First-principles data

CdTe in R3m; DFT-PBEsol; highest zone-centre vibration of the computed cell 151.7 cm⁻¹
ordered KMgAs0.5P0.5 in P4mm, (1+1) SL; DFT-r2SCAN; highest zone-centre vibration of the computed cell 328.4 cm⁻¹
CoCu2Ni in C2/m; MACE-MPA-0 (machine-learned potential); highest zone-centre vibration of the computed cell 268.6 cm⁻¹; energy of mixing from CoNi3 and CoCu3 in the R-3m structure 20.63 meV/atom
sodium lithium oxide NaLiO in Cmmm; HISS; highest zone-centre vibration of the computed cell 649.4 cm⁻¹
manganese platinum fluoride MnPtF6 in R-3, +3% uniaxial strain parallel to [11-20]; DFT-PBEsol; highest zone-centre vibration of the computed cell 545.1 cm⁻¹; largest spin moment on one atom 3.902 μB; energy relative to the unstrained cell 1.057 meV/atom; uniaxial stress, positive in tension 0.844 GPa
Ba2Bi2O2Se3 in C2/m; DFT-HSE06; highest zone-centre vibration of the computed cell 557.0 cm⁻¹
ordered Mg0.25Zn0.75S0.25Te0.75 in Pmm2; DFT-r2SCAN; highest zone-centre vibration of the computed cell 285.7 cm⁻¹
ordered Zn0.75Cd0.25S0.5Se0.5 in Cm; DFT-HSE06; highest zone-centre vibration of the computed cell 303.2 cm⁻¹; energy of mixing from Cd2SSe and Zn2SSe in the Cm structure 8.422 meV/atom